DFT results

ordered PdGe0.5Si0.5 (#4) was studied in DFT (PBEsol), where its density of states within about 0.2 eV of the Fermi energy equals 0.300 states/eV per atom.

Within DFT (PBE), the (111) face of Mg3Sc (#221) (7.8 Å film) is found to have a density of states within about 0.2 eV of the Fermi energy of 1.028 states/eV per atom.

Within DFT (PBE), the (100) surface of ZrVSi2 (Pmn21) (3.7 Å film) is found to have a density of states within about 0.2 eV of the Fermi energy of 0.841 states/eV per atom.

The (010) surface of CoNiGeSi (Pmc21) (17.8 Å film) was studied in DFT (r2SCAN), where its density of states within about 0.2 eV of the Fermi energy equals 0.347 states/eV per atom.